DFT results

When Ga replacing Si (Ga_Si) in 4H-SiC in P6_3mc (global-minimum configuration found for each charge state) is calculated with DFT-r2SCAN (remark: not checked against measurements), the lowest eigenvalue of the elastic dipole tensor in charge state 0 (positive for lattice expansion) is 0.4 eV, the intermediate principal elastic dipole component, charge 0 (sign convention: positive = expansive) is 8.7 eV and the highest principal component of the elastic dipole tensor, P_max (charge state 0, positive for expansion of the host) is 8.7 eV.

We ran DFT-HSE06 on a B interstitial (B_i) in monoclinic HfO2 (global-minimum configuration found for each charge state) (remark: not checked against measurements) and found that its algebraically smallest eigenvalue of P_ij, the elastic dipole tensor, in the +3 charge state with E_F at the valence-band edge (positive if the crystal expands) is -2.6 eV, its middle eigenvalue of the elastic dipole tensor, charge state +3, E_F at the valence band maximum (positive for lattice expansion) is 15.5 eV and its P_max(q = +3, E_F = E_VBM), largest eigenvalue of the elastic dipole tensor (positive = expansion) is 18.8 eV.

We ran DFT-HSE06 on a substitutional Sc atom (Sc_Si) in c-Si (global-minimum configuration found for each charge state) and found that its algebraically smallest eigenvalue of P_ij, the elastic dipole tensor, in the +1 charge state with E_F at the valence-band edge (positive if the crystal expands) is -10.3 eV, its middle eigenvalue of the elastic dipole tensor, charge state +1, E_F at the valence band maximum (positive for lattice expansion) is 9.5 eV and its P_max(q = +1, E_F = E_VBM), largest eigenvalue of the elastic dipole tensor (positive = expansion) is 9.5 eV.